Simulation summary

According to r²SCAN+rVV10, a neutral missing Cl atom (v(Cl)) (site 2 of 3) in monoclinic WCl₄ [C2/m] (periodic cell with 40 atoms) has a mean outward shift of the defect site's first shell of neighbours of 0.206 Å and a largest shift of a host atom of 0.456 Å.